Simulation summary

Q: What does rev-vdW-DF2 give for a sheet of CdCl2 (two layers, parallel, Cl over Cl)?
A: The electron affinity is 4.50 eV.

Task: estimate the LDA result for a two-dimensional structure of CGe.
Answer: electron affinity 3.01 eV